Crystal & Space group & System & Method & Remark & Result \\
\hline
gas-phase dissociative electron attachment e⁻ + HfF4(thf) → HfF3(thf)⁻ + F & - & thf: tetrahydrofuran & B2GP-PLYP-D3(BJ)//ωB97X-D3(BJ) & not checked against measurements & thermochemical threshold energy at 0 K 6.48 eV \\
dissociative ionization of gas-phase SnCl(OH)$_{2}$ by electron impact to give Sn(OH)$_{2}$⁺ + Cl + 2e⁻ & - & - & PBE0-D3(BJ)//ωB97X-D3(BJ) & not checked against measurements & thermochemical threshold energy at 0 K 11.25 eV \\
Al(CH3CH(CH2)CH3)2(N(CH3)2) adsorbed on Al/Sc-terminated Al3Sc(111) & - & - & rev-vdW-DF2 & this method missed its lab check on binding energies & harmonic free energy of adsorption at 10 Pa (200 °C) -0.46 eV; harmonic free energy of adsorption at 10 Pa (300 °C) -0.14 eV; harmonic free energy of adsorption at 10 Pa (400 °C) 0.18 eV \\
CHCCH on the mixed nickel/silicon-terminated NiSi (111) surface & - & - & rev-vdW-DF2 & - & net Bader charge on the adsorbate -2.53 e; work function change on adsorption (one adsorbate per 1.16 nm²) -0.31 eV; highest harmonic wavenumber of the adsorbate 3050 cm-1 \\
bare W(110) versus amorphous SiO2 with 4.1 OH per nm² & - & initial uptake of HfCl4 after the inhibitor tris(dimethylamino)(methyl)silane (100 Pa; a layer with a one-molecule gap in each cell wherever it stays), precursor at 10 Pa & transition-state theory on r2SCAN+rVV10 (no better than guessing on published processes) & this method missed its lab check on sticking probabilities; first steps on ideal surfaces, not a film's selectivity; one patch of a glass that a learned potential made; the slab has a lower form; this approach missed its lab check on selectivity; uptake on SiO2 may be too high; uptake on W(110) may be too high & log10 of the uptake rate on W(110) over that on SiO2 (150 °C) 0.0; log10 of the uptake rate on W(110) over that on SiO2 (250 °C) 0.0; log10 of the uptake rate on W(110) over that on SiO2 (350 °C) 0.0 \\
clean (110) surface of tungsten & - & reaction HfCl4 → HfCl3* + Cl* at a full inhibitor layer of 2,2,6,6-tetramethyl-3,5-heptanedione (enol) (bound by Hthd → C11H19O2* + ½ H2; 1.3 per nm²), less one molecule per cell,, lateral cell area: 1.48 nm² & r2SCAN+rVV10 & - & reacting Hf-Cl distance at the transition state 3.10 Å; reacting Cl-W distance at the transition state 2.74 Å \\
copper & Fm$\bar{3}$m, #225 & unsupported nanowire of diameter 1.02 nm with its axis along [110], made, 18 atoms per period & RPBE on rescaled r2SCAN geometries & this method missed its lab check on elements' work functions & work function 4.24 eV \\
non-crystalline SiO$_{2}$ with 4.1 surface OH per nm² & - & reaction O-H* + SiH3(NSi2H6) → O-SiH3* + disilazane (first ligand exchange), 1.45 nm² slab cell & transition-state theory on r2SCAN+rVV10 & this method missed its lab check on barriers; one patch of a glass that a learned potential made & log10 of the rate of crossing the barrier in s⁻¹ (from the gas at 1 Torr, per free site, 100 °C) 0.3; log10 of the rate of crossing the barrier in s⁻¹ (from the gas at 1 Torr, per free site, 200 °C) 0.1; log10 of the rate of crossing the barrier in s⁻¹ (from the gas at 1 Torr, per free site, 300 °C) -0.1; log10 of the rate of crossing the barrier in s⁻¹ (from the gas at 1 Torr, per free site, 400 °C) -0.1; log10 of the rate constant of crossing the barrier in s⁻¹ (from the adsorbed state, 100 °C) 4.3; log10 of the rate constant of crossing the barrier in s⁻¹ (from the adsorbed state, 200 °C) 5.7 \\
breakup of the free Ge(OH)⁺ cation into a neutral Ge atom and the fragment ion OH⁺ & - & - & ωB97M-V//ωB97X-D3(BJ) & not checked against measurements; an atom's spin-orbit lowering may be too small & dissociation energy at 0 K 10.41 eV \\
a 4-atom Ru cluster on Mo(110) & - & lowest form found, unreacted with the surface & RPBE & the same calculation in r2SCAN+rVV10 missed its lab check & binding energy per atom against isolated adatoms (positive if bound) 0.05 eV; energy to detach one atom as an isolated adatom 0.13 eV; energy per atom relative to the bulk metal 0.16 eV; binding energy per atom against free atoms (positive if bound) 5.82 eV; energy to split into adsorbed clusters of 2 and 2 atoms 0.34 eV \\
non-crystalline TiO$_{2}$ with 4.1 surface OH groups per square nanometer & - & reaction Ru(tmm)(CO)3 → Ru(tmm)(CO)2* + CO (Ru(tmm)(CO)3 = tricarbonyl(trimethylenemethane)ruthenium) at a full inhibitor layer of butanethiol (bound by BuSH + OH* → C4H9S* + H2O; 2.7 per nm²), less one molecule per cell,, 1.46 nm² periodic slab, gas held at 10 Pa & transition-state theory on r2SCAN+rVV10 & not checked against measurements; from a constrained structure, not a true saddle; one patch of a glass that a learned potential made; with estimated vibrations & log10 of the net rate per site in s⁻¹, ignoring competing reactions (150 °C) -14.9; log10 of the net rate per site in s⁻¹, ignoring competing reactions (250 °C) -12.2; log10 of the net rate per site in s⁻¹, ignoring competing reactions (350 °C) -10.4 \\
YNiGa & Pnma, #62 & structure optimized with r2SCAN, axes chosen so that c > a > b & HSE06 & - & mean Fermi velocity 4.89 ×10⁵ m/s \\
adlayer of tmeda on Co(0001) & - & 0.85 nm² cell, tmeda: tetramethylethylenediamine & RPBE//rev-vdW-DF2 & not checked against measurements & mean adsorption energy per adsorbate (negative if bound) (1.2 per nm²) 0.56 eV; mean adsorption energy per adsorbate (negative if bound) (2.4 per nm²) 0.58 eV \\
amorphous Si$_{3}$N$_{4}$ with surface densities of 4.3 NH$_{2}$ and 4.3 NH per nm² & - & reaction Mo(CO)6 → MoC6O6(NH2)* (in which the surface's Si-N bond parts, with what it took from the surface in brackets) at a full inhibitor layer of 2,2,6,6-tetramethyl-3,5-heptanedione (enol) (bound by Hthd + NH2* → C11H19O2* + NH3; 1.7 per nm²), less one molecule per cell,, lateral cell area: 1.16 nm² & rev-vdW-DF2//r2SCAN+rVV10 & not checked against measurements; its edge-sharing tetrahedra may be unusually reactive; one patch of a glass that a learned potential made; the reference layer relaxed to a lower form; the slab has a lower form & transition-state energy (relative to the separated reactants) 0.97 eV; activation barrier (from the adsorbed state) 1.49 eV; shift of the transition-state energy by the inhibitor (inhibited less uninhibited surface, each at its best site) -0.06 eV; reaction energy (from the separated reactants to the adsorbed products) -0.36 eV \\
amorphous ZrF$_{4}$ & - & reaction Zr(hfac)* + F* + Hhfac(g) → Zr(hfac)2* + HF(g) at a top Zr atom (originally bonded to 6 F), lateral cell area of 1.39 nm² & HSE06-D3(BJ)//r2SCAN+rVV10 & not checked against measurements; crowded by its periodic images; one site of one small amorphous model & reaction energy of the ligand's uptake -0.28 eV \\
α-alumina & - & palladium on the aluminum site ($\mathrm{Pd_{Al}}$), net spin moment: 0 μB for charge +1, 1 μB for charge 0 & DD-r2SCAN & such values missed their lab check & vertical emission energy if radiative (electron capture at charge +1) 4.98 eV; vertical photoionization energy (electron release from charge 0) 7.90 eV; vertical emission energy if radiative (hole capture at charge 0) 2.25 eV; vertical photoionization energy (hole release from charge +1) 5.17 eV \\